GGA-PBEsol run on trigonal Al₃NPAs(112̄0) surface (space group P3m1, #156), slab thickness = 7.3 Å finished: surface energy = 0.43 J/m²